Computed values

According to r²SCAN, Ca₂RhO₄ (#142) has a site moments (Rh) of 0.52 μB.